Calculated properties

beta-Si3N4 (P63/m), C on Si's site next to P on Si's site, charge +1, Cs symmetry by PBEsol at r2SCAN's lattice => mean distance from C to 3 N neighbours (for the defect's C) 1.397 Å, bond length P-N (the shortest at the defect) 1.557 Å